PBEsol on HSE06 geometries run on 4H-silicon carbide, nearest-neighbor F_C–Mg_Si pair, 4H polytype, charge 0, spin 1/2, on the hexagonal site of C and the quasi-cubic site of Si, about C1 symmetry, nucleus: Si with 4 C at 1.88 to 1.89 Å, 2.92 Å from the atom with the most spin (remark: this charge is never the stable one; the isotropic part lacks core polarization) finished: isotropic hyperfine interaction with the ²⁹Si nucleus = -33.0 MHz, ²⁹Si anisotropic HFCC A_aniso (A∥ = A_iso + 2A_aniso) = -2.13 MHz
PBEsol on HSE06 geometries run on diamond cubic Si (Fd-3m), S on Si's site next to interstitial F, charge 0, spin 1/2, about Cs symmetry, nucleus: Si with 1 F at 1.62 Å and 3 Si at 2.32 to 2.33 Å, 4.42 Å from the atom with the most spin (remark: probably depends on the cell's size; sensitive to the k-mesh; the isotropic part lacks core polarization) finished: isotropic hyperfine interaction with the ²⁹Si nucleus = -16.7 MHz, ²⁹Si anisotropic HFCC A_aniso (A∥ = A_iso + 2A_aniso) = -1.51 MHz